Calculated properties

SevenNet-l3i5 (machine-learned potential) gives Co7Ag5Cu2 [P3m1] a VRH shear modulus G of 40.40 GPa, an E_Hill of 110.7 GPa, an elastic modulus C11 of 216.8 GPa, an elastic modulus C12 of 140.9 GPa, an elastic modulus C13 of 87.31 GPa and an elastic modulus C33 of 219.0 GPa.

hybrid DFT (HSE06) gives the (110) face of tetragonal Pd3Sc2Y [P4/mmm] (9.4 Å slab) (remark: doubtful: it includes the strain energy of another functional's geometry) a surface energy σ of 1.13 J/m2.

DFT (PBEsol) predicts that Rh substituting for Mg in chalcopyrite MgSiAs2 [I-42d] (1 in 16) has a calculated electronic gap between occupied and empty levels of 0.000 eV.

DFT (r2SCAN) predicts that the (110) face of tetragonal Ga4Mn5V [P4/mmm] (4.0 Å slab) (remark: doubtful) has a work function of 4.57 eV.

hybrid DFT (HSE06) predicts that the (101) face of tetragonal PdRb2I6 [I4/m] (19.0 Å slab) has a conduction band minimum below the vacuum level of 5.05 eV.

DFT (r2SCAN) gives neutral V_{Zr} (next to 12 Al, 3 Y and 1 Zr) in rhombohedral Al8Zr3Y [R3m] (supercell size: 36 atoms) an average outward relaxation of the first-neighbor shell around the defect of 0.020 Å and a largest atomic shift in the host crystal of 0.231 Å.

HISS gives La2H5 [I41/amd] a calculated band gap of 0.00 eV.

DFT (PBEsol) gives the (0001) surface of MgMn2F6 [R-3] (5.1 Å film) a surface energy σ of 0.07 J/m2.

r2SCAN+rVV10 predicts that the (100) surface of Ni2CuAl [I4/mmm] (9.3 Å film) has a DOS near E_F (about ±0.2 eV) of 0.426 states/eV per atom.

optB88-vdW gives YAlN2 [Pna21] (remark: doubtful: it includes the strain energy of another functional's geometry) an E_f of -1.82 eV per atom.

DFT (PBEsol) gives orthorhombic MoW2Nb2 [Fmm2] a lowest optical phonon frequency at Γ (imaginary shown as negative) of 80.74 cm⁻¹.

optPBE-vdW gives monoclinic Mo3Ti4 [Cm] a DOS near E_F (about ±0.2 eV) of 1.182 states/eV per atom.

HSE12s gives the (100) face of tetragonal InPt8 [I4/mmm] (12.6 Å slab) (remark: doubtful: it includes the strain energy of another functional's geometry) a surface energy σ of 2.06 J/m2.

DFT (PBEsol) predicts that neutral V_{Ga} (site 1 of 2) in triclinic Ga2HgS2Se2 [P1] (35-atom host supercell, chemical potentials taken from the elemental phases) has a formation energy of 4.04 eV.

hybrid DFT (HSE06) predicts that WPd2Ag [P4/mmm] has a DOS near E_F (about ±0.4 eV) of 0.416 states/eV per atom, a VRH shear modulus G of 71.26 GPa, an E_Hill of 188.1 GPa, an elastic modulus C11 of 343.6 GPa, an elastic modulus C12 of 78.81 GPa and an elastic modulus C13 of 129.9 GPa.

MS0 gives a thin film exposing the (100) face of AgLaAsF (approximately 8 Å thick, indexed in the unit cell of the ordered structure) a work function of 3.58 eV.

DFT (r2SCAN) predicts that orthorhombic Al3NiAu2Zr2Hf [Amm2] has a calculated band gap of 0.00 eV.

PET-MAD-S 1.6 (machine-learned potential) predicts that CaCu4Zn4 [I4/m] has an E_f of -0.12 eV per atom.

DFT (LDA) gives CuAl2-type FeGe2 a DOS near E_F (about ±0.4 eV) of 0.538 states/eV per atom, a spin polarisation in the vicinity of the Fermi level of -22.12 % and a largest local magnetic moment (spin contribution) of 1.548 Bohr magnetons. In experiments on it, the ordered moment is 1 μB (for Fe, 4.2 K, approximate).

HISS+SOC gives the (11-20) face of rhombohedral Ca2AsI [R-3m] (4.3 Å slab) an E_vac − E_VBM of 4.50 eV.

r2SCAN+SOC gives neutral V_{Pd} (site 2 of 3) in tetragonal In4Pd5Hf [P4/mmm] (supercell size: 40 atoms) a DOS near E_F (about ±0.4 eV) of 0.345 states/eV per atom.

DFT (r2SCAN) gives neutral V_{Si} (site 1 of 7) in triclinic ordered Ge1.25Si1.75C [P1] (supercell size: 32 atoms) (remark: doubtful: a label or description may not fit the structure that was computed) an average outward relaxation of the first-neighbor shell around the defect of -0.508 Å.

mBEEF gives the (100) face of orthorhombic GaZn2La3 [Cmmm] (5.2 Å slab) a work function of 2.75 eV.

r2SCAN+D3(BJ) predicts that monoclinic ZrHfSe2Te2 [C2/m] has a lattice parameter b of 3.861 Å, a unit-cell parameter c of 12.96 Å, a ρ of 6.766 g/cm^3, an average nearest-neighbour interatomic distance of 2.784 Å and an average nearest-neighbor distance around Se (CN = 3) of 2.709 Å.

DFT (r2SCAN) gives cubic PbCo11Si4 [Pm-3m] (remark: doubtful) an E_f of -0.02 eV per atom.

DFT (PBEsol) predicts that the (100) face of tetragonal Al2Ta3 [P4/mbm] (10.4 Å slab) has a work function of 4.40 eV.

MACE-MPA-0 (machine-learned potential) gives orthorhombic Al2ZnNiIr2Zr3 [Amm2] a VRH shear modulus G of 52.14 GPa, an E_Hill of 139.2 GPa, a polycrystalline Poisson's ratio ν (Hill average) of 0.335, a polycrystalline longitudinal elastic wave velocity v_l of 4.795 km s⁻¹, a polycrystalline shear wave velocity of 2.386 km s⁻¹ and a θ_D from the mean sound velocity of 311.0 K.

DFT (r2SCAN) predicts that the (11-20) face of monoclinic AlIn4P4Sb [Cm] (8.4 Å slab) has a conduction band minimum below the vacuum level of 3.84 eV.

DFT (PBEsol) gives orthorhombic Ta3Sc3Cd2Mg [Fmm2] an energy of mixing ΔE_mix (reference states: MgScTa and CdScTa, both in space group I4mm) of -15.87 meV atom⁻¹.

MS2 predicts that the (11-20) face of rhombohedral SnPbTe2 [R3m] (6.6 Å slab) (remark: doubtful: it includes the strain energy of another functional's geometry) has a surface energy σ of 0.32 J/m2.

hybrid DFT (HSE06) gives cubic SnNiCoZr [F-43m] (remark: doubtful: it includes the strain energy of another functional's geometry) an E_f of -0.29 eV per atom.

evGW@r2SCAN predicts that YInSe3 [P3m1] has a calculated largest energy gap near the Fermi level of 1.718 eV and a calculated electronic gap between occupied and empty levels of 1.718 eV.